Computed values

Within DFT-PBE, ordered AlP₀.₃₇₅As₀.₆₂₅ (Cm) (Cm ordered phase, 33% dissimilar pairs) is found to have a density of 3.153 g/cm³, a mean distance to the nearest neighbour of 2.428 Å, a lattice constant a of 26.18 Å, a lattice constant b of 3.994 Å, a lattice constant c of 6.911 Å and a β of the conventional cell of 95.02 °.